Cd₂Mg₆S₅Te₃ (P3m1, No. 156), -1% biaxial strain parallel to (0001) by TASK => hole effective mass (harmonic mean over directions) 0.413 m_0
Mg2Cd2ZnS5 (P1), P1 order with 60% unlike pairs by PBEsol => hole effective mass (harmonic mean over directions) 0.490 m_0, ΔE vs. Cm order -2.032 meV/atom